Crystal	Space group	Method	Remark	ΔHf [eV/atom]	observed
SnLaO₂Br	Fmm2	GGA-PBEsol	-	-2.4	-
B-Ta₂O₅	-	TPSS	doubtful: it includes the strain energy of another functional's geometry	-2.8	Ta2O5 (β): formation enthalpy -489 kcal/mol, or -3.029 eV/atom (powder, 298.15 K, combustion bomb calorimetry)
C₇H₆N₂S₈	C2	r2SCAN+D3(BJ)	-	0.1	-
AgSbS2	I41/amd	r²SCAN	-	-0.2	AgSbS2 (phase not stated): formation enthalpy -103 kJ/mol (298 K, EMF)
Rh₅PdTi₂	I4/mmm	r²SCAN	-	-0.7	-
enargite-type Cu₃PSe₄	-	HSE06	-	-0.3	-
Al₂Li₂Se₃Te	Pm	HSE06+D3(BJ)	doubtful: it includes the strain energy of another functional's geometry	-0.9	-
GaPbF₅	C2/c	GGA-PBEsol	-	-2.5	-